{"formula": "InSbSe₂Te", "case": "atomically thin sheet, 2L, parallel, top-layer Te over bottom-layer Se", "xc": "PBE+D3(BJ)", "remark": "doubtful", "CBM depth below vacuum [eV]": 5.60}
{"formula": "molybdenum(IV) telluride", "case": "atomically thin sheet, 2L, θ = 180°, Te atop Te", "xc": "PBE", "CBM depth below vacuum [eV]": 3.70}
{"formula": "calcium dichloride", "case": "atomically thin sheet, untwisted bilayer, Cl over a subsurface Cl site of the other layer", "xc": "PBEsol+D3(BJ)", "CBM depth below vacuum [eV]": 2.63}
{"formula": "moly disulfide", "case": "atomically thin sheet", "xc": "optB86b-vdW", "CBM depth below vacuum [eV]": 4.29}
{"formula": "ordered GaSe₀.₅S₀.₅", "case": "atomically thin sheet, bilayer, 180° twist, S above a hollow site", "xc": "r2SCAN+D3(BJ)", "remark": "doubtful", "CBM depth below vacuum [eV]": 3.63}
{"formula": "gallium monoselenide", "case": "atomically thin sheet, bilayer, 180° twist, Se above a hollow site", "xc": "r2SCAN+D3(BJ)", "CBM depth below vacuum [eV]": 3.66}
{"formula": "dibismuth tritelluride", "case": "atomically thin sheet, 2L, θ = 180°, Te atop Te", "xc": "LDA", "CBM depth below vacuum [eV]": 4.59}
{"formula": "bismuth sulphide", "case": "atomically thin sheet", "xc": "HSE06+D3(BJ)", "CBM depth below vacuum [eV]": 5.11}
{"formula": "Sb₂Se₂Te", "case": "atomically thin sheet, two monolayers stacked with a 180° twist, selenium above antimony", "xc": "PBE+D3(BJ)", "remark": "doubtful", "CBM depth below vacuum [eV]": 4.18}
{"formula": "WSSe", "case": "atomically thin sheet", "xc": "vdW-DF", "remark": "doubtful", "CBM depth below vacuum [eV]": 4.54}
{"formula": "SnS2", "case": "sheet, two layers, turned 180°, S over Sn", "xc": "PBE+D3(BJ)", "CBM depth below vacuum [eV]": 5.30}
{"formula": "ordered In₀.₅Ga₀.₅S", "case": "atomically thin sheet", "xc": "LDA", "remark": "doubtful", "CBM depth below vacuum [eV]": 4.51}
{"formula": "InSe", "case": "sheet, two layers, parallel, Se over In", "xc": "PBE+D3(BJ)", "CBM depth below vacuum [eV]": 4.56}
{"formula": "ScSbSeTe2", "case": "sheet", "xc": "LDA", "remark": "doubtful", "CBM depth below vacuum [eV]": 4.91}
{"formula": "cadmium diiodide", "case": "atomically thin sheet, double layer, interlayer rotation 180°, I over a subsurface I site", "xc": "revPBE+D3(BJ)+SOC", "CBM depth below vacuum [eV]": 3.75}
{"formula": "AsSbSe₂Te", "case": "atomically thin sheet", "xc": "vdW-DF-cx", "remark": "doubtful", "CBM depth below vacuum [eV]": 4.74}